{"compound": "amorphous Si3N4 with 4.3 NH2 and 4.3 NH per nm²", "system": "reaction Mo(cht)(CO)3 → Mo(cht)(CO)2* + CO (Mo(cht)(CO)3 = tricarbonyl(cycloheptatriene)molybdenum) at a full inhibitor layer of butanal (bound by butanal → C4H8O*; 0.9 per nm²), 1.16 nm² cell", "method": "r2SCAN+rVV10", "remark": "an unconfirmed saddle; one patch of a glass that a learned potential made; the slab has a lower form", "Bader atomic charge of the N atom taking part in the reaction, at the transition state [e]": -1.54, "Bader atomic charge of the Mo atom taking part in the reaction, at the transition state [e]": 1.43, "Bader atomic charge of the C atom taking part in the reaction, at the transition state [e]": 1.00}